Formula & System & Functional & Remark & Result \\
\hline
clean (2×2)-reconstructed GaN(000$\bar{1}$) with gallium adatoms & reaction AlCl3(g) → AlCl2* + Cl* (dissociative adsorption; AlCl2 goes to the N rest atom and Cl to the Ga adatom) at an adatom and the nearest rest atom (bare Ga and bare N), slab model with a 1.05 nm² lateral cell & r²SCAN+rVV10 & - & ΔZPE‡ (transition state minus adsorbed state) -0.01 eV; ΔZPE of the transition state relative to the separated reactants 0.02 eV; zero-point correction to E$_{ads}$ before reaction 0.03 eV; ZPE correction to the reaction energy, separated reactants → product 0.03 eV \\
H-covered Si(001)-2×1 & reaction H* + H* → H2(g) (recombinative desorption) at the two atoms of one dimer (Si-H and C-H), slab model with a 2.36 nm² lateral cell & r²SCAN+rVV10 & - & E$_{ZPE}$(TS) − E$_{ZPE}$(initial state) -0.15 eV; zero-point energy correction to the reaction energy to the separated products -0.24 eV \\
otherwise clean 2×1-reconstructed Ge(001) under an in-plane strain of −1.5% & reaction BH2* → BH* + H* (decomposition of an adsorbed fragment; the group's H moves to a surface Ge atom that is three or more bonds from its site, and its B atom bonds to a surface Ge atom that is two bonds from its site) at the two atoms of one dimer (Ge-BH2 and Ge-H), slab model with a 2.48 nm² lateral cell & r²SCAN+rVV10 & the surface rearranged as it relaxed & E$_{ZPE}$(TS) − E$_{ZPE}$(initial state) -0.13 eV \\
otherwise passivated Si(001)-(2×1):H surface & reaction F* + H* → HF(g) (recombinative desorption) at the two atoms of one dimer (Si-F and Si-H), simulation box cross-sectional area: 2.36 nm2 & r²SCAN+rVV10 & the saddle may be that of another motion & zero-point correction to the activation barrier 0.00 eV \\
hydroxylated α-cristobalite SiO$_2$(101) with 4.9 single silanols per nm² & reaction O-Hf(NEtMe)3* → O-Hf(NEtMe)(NMeCHMe)* + HNEtMe (hydrogen transfer between ligands; following O-H* + Hf(NEtMe)4 → O-Hf(NEtMe)3* + HNEtMe; the grafted Hf is bonded to one O and one OH of the surface), slab model with a 1.63 nm² lateral cell & r²SCAN+rVV10 & - & E$_{ZPE}$(TS) − E$_{ZPE}$(initial state) -0.13 eV \\
otherwise unpassivated Si(001)-(2×1) with Ge in the topmost layer & reaction SiH2* → SiH* + H* (decomposition of an adsorbed fragment; the group's H moves to a surface Ge atom that is bonded to its site) bridging neighbouring atoms of two dimers in one row (Ge and Ge), slab model with a 2.36 nm² lateral cell & r²SCAN+rVV10 & the reference surface relaxed to a lower form & E$_{ZPE}$(TS) − E$_{ZPE}$(initial state) -0.09 eV; zero-point energy correction to the reaction energy -0.03 eV \\
hydroxylated α-Al2O3(0001), with 15.3 bridging OH per nm² & reaction (O)2AlEt* + H2O → (O)2Al(OH)* + C2H6 (co-reactant's ligand exchange; following O-H* + AlEt3 → O-AlEt2* + C2H6 and then O-H* + O-AlEt2* → (O)2AlEt* + C2H6; the grafted Al is bonded to one Al, two O and one OH of the surface), 1.37 nm² cell & r²SCAN+rVV10 & the saddle covers only a later part of the step & ΔZPE‡ (transition state minus adsorbed state) -0.10 eV; ΔZPE of the transition state relative to the separated reactants -0.01 eV \\
hydroxylated monoclinic HfO$_2$($\bar{1}$11) with 2.3 terminal and 2.3 bridging OH/nm² & reaction O-H* + ZnEt2 → O-ZnEt* + C2H6 (first ligand exchange), slab model with a 1.31 nm² lateral cell & r²SCAN+rVV10 & - & ΔZPE‡ (transition state minus adsorbed state) -0.11 eV; ΔZPE of the transition state relative to the separated reactants -0.11 eV; zero-point correction to E$_{ads}$ before reaction 0.01 eV; ZPE(separated products) − ZPE(separated reactants) 0.00 eV \\
hydroxylated wurtzite ZnO(0001), OH_br density = 5.6 nm⁻² (br = bridging) & reaction O-ZnEt* + N2O → O-Zn(OEt)* + N2 (oxidant's insertion; following O-H* + ZnEt2 → O-ZnEt* + C2H6; the grafted Zn is bonded to one O and one OH of the surface), slab model with a 1.08 nm² lateral cell & r²SCAN+rVV10 & a structure isn't fully relaxed; the polar slab has an unscreened field & ΔZPE‡ (transition state minus adsorbed state) -0.10 eV; ΔZPE of the transition state relative to the separated reactants -0.07 eV \\
β-phase Si$_3$N$_4$(0001) with surface group densities of 6.0 nm⁻² (NH$_2$) and 6.0 nm⁻² (NH) & reaction N-H* + Si(nPr)(OMe)3 → N-Si(nPr)(OMe)2* + MeOH (first ligand exchange), slab model with a 1.50 nm² lateral cell & r²SCAN+rVV10 & - & ΔZPE‡ (transition state minus adsorbed state) -0.09 eV; ΔZPE of the transition state relative to the separated reactants -0.07 eV; zero-point correction to E$_{ads}$ before reaction 0.02 eV; ZPE(separated products) − ZPE(separated reactants) -0.04 eV \\
surface-fluorinated rutile GeO$_2$(110) with F coverages of 5.6 nm⁻² (terminal) and 5.6 nm⁻² (bridging) & etch step *GeF + *O + HF(g) + H2O(g) → *GeF-F + *O-H + H2O(g) (HF splitting its H-F bond over GeF and O, with H2O as the proton's relay), periodic surface cell, 1.07 nm² in area & r²SCAN+rVV10 & other bonds change too; sensitive to the slab's thickness & zero-point energy correction to the activation barrier, relative to the adsorbed state -0.02 eV; zero-point correction to the apparent activation barrier, measured from the separated reactants 0.14 eV; ZPVE correction to ΔE$_{rxn}$ (separated products relative to separated reactants) 0.10 eV \\
Ir(111) surface, no adsorbates or surface termination groups & reaction Ru(EtCp)2 → C14H17Ru* + H* (dissociative adsorption), slab model with a 1.02 nm² lateral cell & r²SCAN+rVV10 & other bonds change too & ΔZPE of the activation barrier, relative to the path's initial state -0.13 eV; ΔZPE of the transition state relative to the separated reactants -0.15 eV; ZPE correction to the reaction energy, separated reactants → product -0.16 eV \\
Nb(110) with 0.8 F per nm² on its terrace & etch step *NbF3 + *F → NbF4(g) (the Nb is an adatom, and takes F from the terrace), 1.23 nm² cell & r²SCAN+rVV10 & - & ZPE(TS) − ZPE(IS) -0.03 eV \\
Ru(0001) with 1.0 Cl per nm² on its terrace & etch step *RuO3 + *Cl → RuO3Cl(g) (the Ru is an adatom, and takes Cl from the terrace), 1.01 nm² cell & r²SCAN+rVV10 & a structure isn't fully relaxed & ZPE(TS) − ZPE(IS) -0.05 eV \\
H-covered Si$_{0.75}$Ge$_{0.25}$(001)-2×1, coherently strained to Si (−1.0% in-plane strain) & reaction Ge2H6(g) + H* → GeH3* + GeH4(g) (exchange with a surface group; the molecule's Ge atom gives one of its own H atoms to the leaving group, and takes the surface's) at a surface Si atom, slab model with a 2.36 nm² lateral cell & r²SCAN+rVV10 & one random arrangement of the alloy; the saddle covers only part of the step & ΔZPE‡ (transition state minus adsorbed state) -0.09 eV; ΔZPE of the transition state relative to the separated reactants -0.06 eV \\
fluorinated β-phase Ga$_2$O$_3$(010) with 11.6 F per square nanometre & ligand transfer F* + SnCl4 → Cl* + SnFCl3, which hands Cl to a top Ga atom (originally bonded to 3 F and 2 O), periodic surface cell, 1.37 nm² in area & r²SCAN+rVV10 & the surface is metastable, as it has a lower form & zero-point energy correction to the activation barrier, relative to the adsorbed state 0.00 eV; zero-point correction to the apparent activation barrier, measured from the separated reactants 0.04 eV; ΔZPE of adsorption before reaction 0.04 eV; ZPVE correction to ΔE$_{rxn}$ (separated products relative to separated reactants) 0.00 eV \\
Al(111) with 0.9 F per nm² on its terrace & etch step *Al + *F → AlF(g) (the Al is an adatom, and takes F from the terrace), 1.10 nm² cell & r²SCAN+rVV10 & - & ZPE(TS) − ZPE(IS) -0.01 eV; zero-point correction to the reaction energy to the separated products -0.03 eV \\
Cu(111) at zero adsorbate coverage & etch step HF(g) → F (on 3 Cu) + H (on 3 Cu) (HF breaking its H-F bond), periodic surface cell, 0.88 nm² in area & r²SCAN+rVV10 & - & zero-point energy correction to the activation barrier, relative to the adsorbed state -0.14 eV; zero-point correction to the apparent activation barrier, measured from the separated reactants -0.13 eV; ΔZPE of adsorption before reaction 0.01 eV; ZPE correction to the reaction energy (separated reactants → product) -0.03 eV \\
hydroxylated bixbyite Y$_2$O$_3$(111) with 3.1 bridging OH/nm² & reaction OH* + EtSH → SEt* + H2O (surface group's replacement), slab model with a 1.94 nm² lateral cell & r²SCAN+rVV10 & the saddle may be that of another motion & ΔZPE‡ (transition state minus adsorbed state) -0.01 eV; ΔZPE of the transition state relative to the separated reactants 0.00 eV \\
Pt(111) with 3.7×10¹⁴ O/cm² on its terrace & etch step *PtO + *O → PtO2(g) (the Pt is an adatom, and takes O from the terrace), periodic surface cell, 1.07 nm² in area & r²SCAN+rVV10 & its electronic state is in doubt & ZPE(TS) − ZPE(IS) -0.03 eV; zero-point correction to the reaction energy to the separated products -0.04 eV \\
Rh(111) with 1.0 Br per nm² on its terrace & etch step *Rh + *Br → RhBr(g) (the Rh is an adatom, and takes Br from the terrace), 0.99 nm² cell & r²SCAN+rVV10 & r2SCAN+rVV10's magnetism here may be an artefact & ΔZPE from the path's initial state to the transition state -0.01 eV \\
MgCl2(10-14) & ligand transfer Cl* + HCOOH → HCOO* + HCl, which hands HCOO to a top Mg atom (originally bonded to 5 Cl), 1.56 nm² cell & r²SCAN+rVV10 & - & zero-point energy correction to the activation barrier, relative to the adsorbed state -0.12 eV; zero-point correction to the apparent activation barrier, measured from the separated reactants -0.06 eV; ΔZPE of adsorption before reaction 0.06 eV; ZPVE correction to ΔE$_{rxn}$ (separated products relative to separated reactants) -0.10 eV \\
2×1-reconstructed clean Si(001) & reaction SiH3CH3(g) → SiH2CH3* + H* (dissociative adsorption; SiH2CH3 goes to the Sn atom and H to the Si atom) at the two atoms of one dimer (bare Si and bare Sn), slab model with a 2.36 nm² lateral cell & r²SCAN+rVV10 & the saddle covers only part of the step & ΔZPE‡ (transition state minus adsorbed state) -0.04 eV; ΔZPE of the transition state relative to the separated reactants -0.01 eV \\
β-ZrF4(-111) & ligand transfer F* + SiCl4 → Cl* + SiFCl3, which hands Cl to a top Zr atom (originally bonded to 6 F), 1.80 nm² cell & r²SCAN+rVV10 & - & zero-point energy correction to the activation barrier, relative to the adsorbed state 0.01 eV; zero-point correction to the apparent activation barrier, measured from the separated reactants 0.03 eV; ΔZPE of adsorption before reaction 0.02 eV; ZPVE correction to ΔE$_{rxn}$ (separated products relative to separated reactants) 0.01 eV \\
In$_{0.5}$Ga$_{0.5}$P(001)-2×2:H & reaction SiH4(g) + H* → SiH3* + H2(g) (exchange with a surface group; the molecule's H atom bonds to the surface group's H atom, and the rest of the molecule stays on the surface) at a surface P atom, one H per dimer, 1.28 nm² cell & r²SCAN+rVV10 & one random arrangement of the alloy & ΔZPE‡ (transition state minus adsorbed state) -0.04 eV; ΔZPE of the transition state relative to the separated reactants -0.01 eV; zero-point correction to E$_{ads}$ before reaction 0.04 eV; ZPE(separated products) − ZPE(separated reactants) -0.12 eV \\
hydroxylated hexagonal La2O3(0001), with 10.0 OH per nm² & reaction O-H* + SiMe3(NMe2) → O-SiMe3* + HNMe2 (first ligand exchange), 1.20 nm² cell & r²SCAN+rVV10 & - & ΔZPE‡ (transition state minus adsorbed state) -0.01 eV; ΔZPE of the transition state relative to the separated reactants -0.01 eV; zero-point correction to E$_{ads}$ before reaction 0.00 eV; ZPE(separated products) − ZPE(separated reactants) 0.08 eV \\